DFT results

Ir(111) with a quarter monolayer of O adsorbed at fcc hollows in a (2×2) pattern, C atom (bonded to 3 F and C; one of 2 alike) of intact adsorbed hexafluoroacetylacetone (enol), adsorbed at a surface density of 0.98 × 10¹⁴ per cm²
functional: PBEsol ΔSCF on r2SCAN+rVV10 geometries
remark: not checked against measurements; a bond of the surface opens
core-level C 1s binding-energy shift (relative to C bonded to 3 F and C in gaseous Hhfac, a mean over 2 such atoms, after adding the adsorbate-free surface's work function): -1.65 eV